Calculated properties

With r2SCAN+D3, we obtain for a-Te0.334Se0.296Ge0.22Sb0.15 (remark: a learned potential made the glass) a formation energy of -0.078 eV/atom.

Calculations on a-Se0.55Ge0.27Si0.18 with r2SCAN+D3 (remark: a learned potential made the glass) yield a formation energy of -0.218 eV/atom.

Calculations on amorphous Si63La37 oxide with r2SCAN (remark: a learned potential made the glass) yield a formation energy of -3.225 eV/atom.

Calculations on amorphous silicon lanthanum scandium oxynitride (Si0.63La0.27Sc0.1O1.32N0.33) with r2SCAN (remark: a learned potential made the glass) yield a formation energy of -2.825 eV/atom.